We ran r²SCAN, from the Fermi surface on WNbSi (#62) and found that its average plasma frequency is 4.01 eV.
We ran r²SCAN, from the Fermi surface on Cu2Pt3Ti (#65) and found that its average plasma frequency is 4.52 eV.
When GaCo3Nb2 (#194) is calculated with r²SCAN, from the Fermi surface, the average plasma frequency is 2.83 eV.
When L12 Al3U is calculated with r²SCAN, from the Fermi surface, the average plasma frequency is 4.83 eV.
We ran r²SCAN, from the Fermi surface on Zr2W3Si4 (Pnma) and found that its average plasma frequency is 2.64 eV.
We ran r²SCAN, from the Fermi surface on Nb6Ni16Ge7 (Fm-3m) and found that its average plasma frequency is 1.80 eV.
When SnRh2Ba2 (#15) is calculated with r²SCAN, from the Fermi surface, the average plasma frequency is 2.48 eV.
We ran r²SCAN, from the Fermi surface on Ga2Co3Mn3 (#160) and found that its average plasma frequency is 3.04 eV.
We ran r²SCAN, from the Fermi surface on Ir4Mn (#87) and found that its average plasma frequency is 3.84 eV.
We ran r²SCAN, from the Fermi surface on Al2CoMn (#123) and found that its average plasma frequency is 4.77 eV.
We ran r²SCAN, from the Fermi surface on Mo2W3Nb2 (#139) and found that its average plasma frequency is 6.81 eV.
When L21 AlFeCo2 is calculated with r²SCAN, from the Fermi surface, the average plasma frequency is 5.74 eV.